First-principles data

Task: estimate the PBEsol result for a (001)-oriented V2TaSi6 surface [C222, orthorhombic] (t_film = 12.8 Å).
Answer: calculated VBM–CBM gap 0.00 eV

Q: What does r2SCAN give for a (010)-oriented InHgCuTe3 surface [Cm, monoclinic] (t_film = 11.1 Å)?
A: The average distance from each atom to its closest neighbor is 2.639 Å, the extent of the slab's atomic coordinates along the surface normal is 9.574 Å and the separation of the closest pair of atoms is 2.510 Å.

Q: What does PBEsol give for Ni4MnGe [C2/m, monoclinic]?
A: The lowest Γ-point phonon frequency excluding acoustic modes (imaginary reported as negative) is 152.9 cm^-1.

Task: estimate the r2SCAN+D3(BJ) result for WTa2Ge3Si3 [C2, monoclinic].
Answer: density of states within about 0.2 eV of the Fermi energy 0.245 states/eV per atom

Task: estimate the HSE06 result for a V_Cu^{0} center in Ga9Cu2Y3 [C2/m, monoclinic] (28-atom supercell, elemental reference states) (remark: doubtful: it includes the strain energy of another functional's geometry).
Answer: formation energy E_f 0.63 eV

Q: What does OFR2 give for a Ge_As center in Ti4N2AsSb [P-6m2, hexagonal] (1/4 substitution) (remark: doubtful: it includes the strain energy of another functional's geometry)?
A: The substitution energy E_sub is 0.84 eV.

Task: estimate the r2SCAN result for a La_Y center in Sc7Y [Fm-3m, cubic] (1/4 substitution).
Answer: a-axis lattice constant 9.408 Å, average bond length at the dopant site (12 nearest neighbors) 3.327 Å and relative change in mean atomic volume 0.143 %

Task: estimate the MS-B86bl result for a (101)-oriented RhLaAsF surface [P4/nmm, tetragonal] (t_film = 10.9 Å).
Answer: density of states within about 0.2 eV of the Fermi energy 0.308 states/eV per atom

Task: estimate the rVV10 result for ordered NbWS0.5Te3.5 [P3m1, trigonal].
Answer: density of states within about 0.4 eV of the Fermi energy 0.526 states/eV per atom

Q: What does r2SCAN+D3(BJ) give for a (100)-oriented CuNaF3 surface [Pnma, orthorhombic] (t_film = 11.1 Å)?
A: The E_vac − E_CBM is 5.63 eV.

Q: What does HSE06 give for Mg2ZnO3 [Ama2]?
A: The calculated largest energy gap near the Fermi level is 3.660 eV and the calculated E_LUMO − E_HOMO is 3.660 eV.

Q: What does r2SCAN+D3(BJ) give for a Te_Se^{0} center (site 3 of 3) in ordered HfSSe0.6Te0.4 [Cm, monoclinic] (30-atom supercell, elemental reference states)?
A: The formation energy E_f is 0.91 eV.

Q: What does HSE06 give for P substituting for S in KScS2 [R-3m] (1 in 14)?
A: The calculated largest energy gap near the Fermi level is 1.294 eV, the calculated E_LUMO − E_HOMO is 0.877 eV, the total spin moment per cell is 1 Bohr magnetons and the highest spin magnetic moment among all atomic sites is 0.505 Bohr magnetons.

Task: estimate the r2SCAN result for Sn2Pr [Cmmm, orthorhombic].
Answer: calculated VBM–CBM gap 0.00 eV

Task: estimate the PBEsol result for a (110)-oriented AlCoTaLi surface [F-43m, cubic] (t_film = 12.5 Å).
Answer: work function 3.56 eV

Q: What does r2SCAN-L give for a V_C^{0} center in Si5C [P-3m1, trigonal] (36 atoms/cell)?
A: The density of states within about 0.4 eV of the Fermi energy is 0.146 states/eV per atom.

Task: estimate the PBEsol result for a Sb_Sn center in Sn2Ti3Zr3Si [P-62m, hexagonal] (Sb doping level: 16.7%).
Answer: density of states within about 0.4 eV of the Fermi energy 0.609 states/eV per atom

Task: estimate the r2SCAN result for a V_Ta^{0} center in NbTa2B6 [P-31m, trigonal] (27-atom supercell, elemental reference states).
Answer: formation energy E_f 0.81 eV

Q: What does HSE06 give for a Ga_Ge center (8-fold site) in Rh4ScLa2Ge3 [C222, orthorhombic] (1/9 substitution) (remark: doubtful: it includes the strain energy of another functional's geometry)?
A: The substitution energy E_sub is 0.31 eV.

Q: What does EAM (force field) give for a (110)-oriented CuCoTi2 surface [P4mm, tetragonal] (t_film = 8.6 Å)?
A: The surface energy is 1.58 J/m^2.

Q: What does vdW-DF2 give for a (110)-oriented GeSiC surface [I41md, tetragonal] (t_film = 14.2 Å)?
A: The E_vac − E_VBM is 5.32 eV.

Q: What does HSE12s give for a (001)-oriented CdNaRbO2 surface [C2/c, monoclinic] (t_film = 7.2 Å)?
A: The E_vac − E_VBM is 4.51 eV.

Task: estimate the PBEsol result for a (11-20)-oriented AlCuRu4Mo2 surface [R-3m, rhombohedral] (t_film = 4.3 Å).
Answer: density of states within about 0.2 eV of the Fermi energy 0.991 states/eV per atom

Task: estimate the HSE06 result for Ir4MgSr2Sb3 [P-4m2, tetragonal].
Answer: density of states within about 0.4 eV of the Fermi energy 0.393 states/eV per atom